First-principles data

orthorhombic MgZnO2 (Pmc2₁) doped with Ce at 3.12% of the Mg sites, i.e. 6.6×10²⁰ Ce per cm³, chemically ordered alloy, periodic neutral impurities, r2SCAN lattice of the undoped host, spin-orbit coupling neglected; TASK on r²SCAN geometries (remark: not checked against measurements); change in VBM energy due to doping, with the host atom cores as reference -0.019 eV; retained spectral weight at the valence band maximum (VBM) 95 %; VBM weight on Ce 0.1 %; minority-spin VBM minus majority-spin VBM 0.000 eV; ΔEC on doping (host-core aligned) -0.074 eV; spectral weight retained by the conduction band edge 94 %